Calculated properties

According to r²SCAN, Rh2Ge in No. 62 has a shear modulus of 75 GPa and a Young's modulus of 203 GPa.

At the r²SCAN level, Y6Ga2O in No. 14 shows a bulk modulus of 64 GPa.